DFT results

- Co4NiPd3 (R-3m, no. 166): TM density of states within about 0.2 eV of the Fermi energy 1.046 states/eV per atom, electron spin polarization in an energy window around EF -73.03 %, largest atomic spin magnetic moment 1.904 Bohr magnetons
- HfZr2Pt4Ge4 (Immm, no. 71), at 4 GPa: DFT-PBEsol (remark: doubtful: the average over energy may be far from the value at the Fermi level itself, and can even change the other way) density of states within about 0.4 eV of the Fermi energy 0.345 states/eV per atom
- LaRuRhPt3 (Imma): DFT-HSE06 average volume per atom 17.9 Å3/atom
- ordered MnSe0.2Te0.8 (I-4m2, no. 119): DFT-HSE06 (remark: not the ground state) E_form -0.76 eV atom⁻¹